First-principles data

crystal & case & method & remark & Hirshfeld magnetic moment of K [μ_B] & net spin moment [μ_B] \\
\hline
individual K atom on free-standing graphene with a pore-6 defect (six atoms of one ring removed), its 6 edge atoms each decorated with a single H & at the transition state for passing through & r²SCAN+rVV10 & the spin state depends on the k-mesh & 0.01 & 0.65 \\
one K atom on free-standing pristine monolayer 1T-SnS2 & at the transition state for passing through & r²SCAN+rVV10 & the spin state depends on the k-mesh & 0.00 & 1 \\
K single atom + V_S(top) in free-standing 1T-ZrS$_2$ monolayer & where it lands from below & r²SCAN+rVV10 & the spin state depends on the k-mesh & 0.00 & 1 \\
one K atom on free-standing pristine monolayer 1T-PtS2 & where it lands & r²SCAN+rVV10 & the spin state depends on the k-mesh & 0.03 & 1 \\